DFT results

[MACE-MPA-0+D3(BJ) (machine-learned potential)] BaNbSbO6 (Cm): E_form = -2.45 eV per atom
[rVV10] ZrSnSe3Te (P3m1): lowest optical phonon frequency at Γ (imaginary shown as negative) = 18.75 cm-1
[r2SCAN+SOC] Zr3Hf3Ge2Si (P-62m): atomic volume = 19.6 A^3/atom
[BEEF-vdW] LaMo5 (P4/mmm) (remark: without LO-TO splitting): highest optical phonon frequency at Γ = 238 cm-1
[LDA] BaCu2Al (R-3m), +2.25% uniaxial strain along [0001] (remark: without LO-TO splitting): highest optical phonon frequency at Γ = 340 cm-1
[PBEsol] V3Mo (Immm): resistivity ρ at 300 K = 19.6 μΩ cm
[PBEsol] Y4InAl2N7 (R3m): Debye temperature from elastic constants = 553.9 K
[HSE06] Ni2SnO4 (Fd-3m) (remark: not the ground state): crystallographic density D_x = 6.410 g/cm3, mean NN distance = 1.994 angstrom, lattice constant a = 8.536 angstrom, Sn–neighbour distance averaged over the 4 closest atoms = 1.964 angstrom
[CHGNet 0.3.0 (machine-learned potential)] MnFe5 (F-43m), at 5 GPa: lowest optical phonon frequency at Γ (imaginary shown as negative) = -92.94 cm-1
[r2SCAN0+SOC] K2CaSn2S4 (C2/m), +3.6% biaxial strain in the (100) plane, other dimensions held: calculated minimum direct band gap = 2.376 eV
[vdW-DF2] SrZn2O3 (Immm): atomic volume = 13.4 A^3/atom
[HISS] Rb2AsOF5 (I4mm), -0.5% biaxial strain in the (110) plane: calculated minimum direct band gap = 6.515 eV
[PBEsol] Au2CrInO4 (C2/m) (remark: not the ground state): crystallographic density D_x = 9.897 g/cm3, mean NN distance = 2.049 angstrom, lattice constant a = 5.433 angstrom, cell length b = 3.146 angstrom, lattice parameter c = 12.26 angstrom, lattice parameter β (conventional cell) = 90.17 degrees
[r2SCAN] ordered Ge0.5Si0.5O2 (Cmmm), at 16 GPa: lowest optical phonon frequency at Γ (imaginary shown as negative) = 172.3 cm-1, directionally averaged lattice thermal conductivity κ_L at 300 K = 80.02 W/m-K, orientation-averaged phonon thermal conductivity at 300 K for isotopically pure material = 85.75 W/m-K
[r2SCAN] LiNbRhIn (F-43m): directionally averaged lattice thermal conductivity κ_L at 300 K = 12.34 W/m-K, orientation-averaged phonon thermal conductivity at 300 K for isotopically pure material = 12.41 W/m-K
[PET-OMAD-S (machine-learned potential)] YAuCu (I4mm) (remark: without LO-TO splitting): highest optical phonon frequency at Γ = 194 cm-1